Computed values

| Compound | Symmetry | System | Functional | Remark | Result |
|---|---|---|---|---|---|
| AgSb2 | P-3m1, #164 | - | PET-MAD-S 1.6 (machine-learned potential) | - | volume 26 Å³/atom |
| black P | Cmce | +1.5% shear strain between [100] and [001] | HSE06+D3(BJ) | - | density of states within about 0.2 eV of the Fermi energy 0.017 states/eV per atom; strain energy per atom 1.115 meV per atom; τ 1.358 GPa |
| Zr3S5Te | P3m1, #156 | at 3 GPa | r2SCAN+D3(BJ) | - | ΔV/V -7.065 % |
| Nb2TiSiC4 | P3m1, #156 | uniaxially strained by +2.4% along [11-20], zero transverse strain | r2SCAN+SOC | - | density of states within about 0.2 eV of the Fermi energy 0.425 states/eV per atom; strain energy per atom 6.631 meV per atom; applied uniaxial stress (σ > 0 for tension) 6.554 GPa |
| CaPdGe | P6_3/mmc, #194 | - | HISS+SOC | - | density of states within about 0.2 eV of the Fermi energy 0.378 states/eV per atom |
| LaRu2Al2 | I4/mmm, #139 | - | HSE06 hybrid DFT | - | lowest optical phonon frequency at Γ (imaginary shown as negative) 107.3 1/cm |
| Ca3PbS4 | P4/mmm, #123 | at 8 GPa | r2SCAN meta-GGA | doubtful: two programs disagree under PBEsol | mean electronic dielectric constant ε∞ 7.441; directionally averaged long-wavelength refractive index 2.728 |
| Cu3Au-type Ni3Mn | - | - | MGGAC | doubtful | mean magnitude of the group velocity on the Fermi surface 4.632 10⁵ m/s |
| Heusler YCu2In | - | - | GGA-PBEsol | - | c44 50.48 GPa; Hill-averaged Poisson ratio 0.308; longitudinal sound velocity vl (polycrystalline) 4.434 km s⁻¹; polycrystalline shear wave velocity 2.336 km s⁻¹; Debye temperature from elastic constants 299.6 K |
| Ta10NiPt | C2/m, #12 | - | HSE06 hybrid DFT | - | density of states within about 0.4 eV of the Fermi energy 0.698 states/eV per atom |
| HZO (HfZrO4) | Pmmn, #59 | [010], [100] shear strain component = +2.25% | HSE06+BSE | - | RI at 589 nm (incl. excitons) 2.306 |
| Pb3Nb2O8 | R-3m, #166 | - | HSE06 hybrid DFT | - | E_form -1.9 eV/atom |
| VW3CN3 | Amm2, #38 | - | r2SCAN+SOC | - | volume 10 Å³/atom |
| Hf2SSe2Te | P3m1, #156 | +1.5% [11-20] uniaxial strain | rVV10 | - | lowest optical phonon frequency at Γ (imaginary shown as negative) 20.54 1/cm |
| ScMoV4 | F-43m, #216 | - | AM05+SOC | - | density of states within about 0.2 eV of the Fermi energy 1.918 states/eV per atom |
| Ba4YLu3O10 | C2, #5 | - | GGA-PBEsol | - | E_form -3.2 eV/atom |
| ZnZrIrNi | F-43m | on the lattice of MgZrIrNi | rSCAN | doubtful | net magnetic moment μ 0.1 μB/atom |
| Mg3ZrPd4 | P4/mmm, #123 | - | PET-OMat-S (machine-learned potential) | - | E_form -0.7 eV/atom |
| Sr2CdSn3 | Cm, #8 | - | MACE-MPA-0 (machine-learned potential) | - | volume 31 Å³/atom |
| NbAuLi | Cmme, #67 | - | GGA-PBEsol | - | volume 16 Å³/atom |
| Cd2Hg2SeS2Te | Pm, #6 | -1% [010] uniaxial strain | SevenNet-l3i5 (machine-learned potential) | - | strain energy per atom 0.319 meV per atom; applied uniaxial stress (σ > 0 for tension) -0.343 GPa |
| SrZrPt2 | P4/mmm, #123 | - | r2SCAN meta-GGA | - | crystal density 10.84 g cm⁻³; average nearest-neighbor distance 2.945 Å; unit-cell edge length a 3.425 Å; lattice parameter c 7.434 Å; average distance from the Pt site to its 5 nearest neighbors 2.832 Å |
| Sr2PdPtAs2 | Pc, #7 | - | HSE06 hybrid DFT | - | density of states within about 0.4 eV of the Fermi energy 0.332 states/eV per atom |
| Cd4SnSSe4 | R3m, #160 | - | GGA-PBEsol | - | volume 22 Å³/atom |